First-principles data

1. Pb2TiOF6 (P1): DFT (r2SCAN) ρ_calc 6.82 g/cm3, energy above the convex hull of competing phases 17 meV/atom, atomization energy per atom 4.81 eV atom⁻¹
2. La2CdAs4 (Pm): DFT (r2SCAN) average volume per atom 26 A^3/atom
3. EuB2O4 (R-3), (01-15) surface: DFT (r2SCAN) γ_surf 0.4 J/m²
4. DyPaO4 (P4/mmm): hybrid DFT (HSE06) (remark: 4f levels left out) theoretical energy gap 4.0 eV
5. Li3TaSe4 (I-42m): r²SCAN+rVV10 average volume per atom 25 A^3/atom
6. Ni6B5 (Pnma): DFT (r2SCAN) magnetic moment per atom 0.0 μB per atom
7. calcite-type gallium orthoborate (R-3c): hybrid DFT (HSE06) N_v*K* (electrons, HSE06) 1.2, HSE06 conduction-band effective mass in the light-mass direction 0.45 m_0, HSE06 electron effective mass along the heaviest direction 1.57 m_0, minimum vertical separation between the two lowest conduction bands near the CBM (HSE06) 2.19 eV, assured Fermi surface complexity factor for electrons from HSE06 1.2, assured electron density-of-states effective mass (HSE06) 0.67 m_0
8. Li2Cd3SnP4 (I-42m): r²SCAN+rVV10 ρ_calc 4.63 g/cm3, energy above the convex hull of competing phases 60 meV/atom, atomization energy per atom 2.83 eV atom⁻¹
9. Y2ThGe2Te (Pmmn): DFT (r2SCAN) formation energy from the elements -1.0 eV atom⁻¹
10. Zn9In(CN2)10 (P1): DFT (r2SCAN) average volume per atom 13 A^3/atom
11. PaCo5 (F-43m): DFT (r2SCAN) average volume per atom 13 A^3/atom
12. LiMg4AlV4O10 (P-1): r²SCAN+U B_0 171 GPa